Simulation summary

Task: estimate the PBEsol on HSE06 geometries result for Ca on Al's site next to a vacancy of Al in α-Al2O3 (space group R-3c) (charge -3, spin 1/2, about C1 symmetry, nucleus: O with 4 Al at 1.87 to 2.05 Å, 2.74 Å from the atom with the most spin).
Answer: isotropic hyperfine interaction with the oxygen-17 nucleus -4.78 MHz, uniaxial hyperfine constant b of the oxygen-17 nucleus (A∥ = a + 2b) -7.34 MHz, ¹⁷O NQCC 1.45 MHz and spin-up minus spin-down electron count in the atom's Voronoi cell 0.044 electrons

Task: estimate the DFT-HSE06 result for Ca on Zr's site next to Ta on Zr's site in monoclinic ZrO2 (space group P21/c) (charge 0, spin 1/2, about C1 symmetry, nucleus: O with 2 Zr at 2.13 to 2.22 Å and 1 Ca at 2.28 Å, with the most spin) (remark: this charge is never the stable one).
Answer: isotropic hyperfine interaction with the oxygen-17 nucleus -40.9 MHz, uniaxial hyperfine constant b of the oxygen-17 nucleus (A∥ = a + 2b) -125 MHz, ¹⁷O NQCC -15.2 MHz, η 0.11, spin-up minus spin-down electron count in the atom's Voronoi cell 0.854 electrons and s-orbital spin population in the atom's PAW sphere 0.011 electrons

Q: What does DD-PBE0 on HSE06 geometries give for a pair made of Ta substituting for Hf and Si substituting for Hf (Ta(Hf)–Si(Hf)) in monoclinic hafnium oxide (space group No. 14) (charge 0, spin 1/2, about C1 symmetry, nucleus: O with 1 Ta at 2.04 Å and 2 Hf at 2.10 to 2.14 Å, 2.77 Å from the atom with the most spin)?
A: The isotropic hyperfine interaction with the oxygen-17 nucleus is -41.2 MHz, the uniaxial hyperfine constant b of the oxygen-17 nucleus (A∥ = a + 2b) is -3.46 MHz, the ¹⁷O NQCC is -1.68 MHz and the spin-up minus spin-down electron count in the atom's Voronoi cell is 0.046 electrons.